Simulation summary

- a-InGaZnO4 obtained at a quenching rate of 270 K ps⁻¹, In atom (with a share of the trapped electrons; neighbours O at 2.13, 2.21, 2.25, 2.55 and 2.56 Å; nearest metal Ga at 2.62 Å; 2.05 Å from the defect) at an O vacancy holding one H (charge -1; as H on metal; the missing O was bonded to 1 In, 1 Ga and 2 Zn; nearest metals Zn at 1.8 Å, In at 2.0 Å, Ga at 2.2 Å, Zn at 2.3 Å and In at 3.4 Å): HSE06 ΔSCF on r²SCAN geometries (remark: not checked against measurements; a learned potential made the glass; it may ionize in a larger cell; metals trap two of the electrons, and in HSE06 such forms are almost never as stable as charge +1; includes a lasting rearrangement of the glass; without the cell's charged background, about 0.2 eV higher per unit of positive charge) core-level In 3d binding-energy shift (relative to its element's mean in the defect-free film) -0.68 eV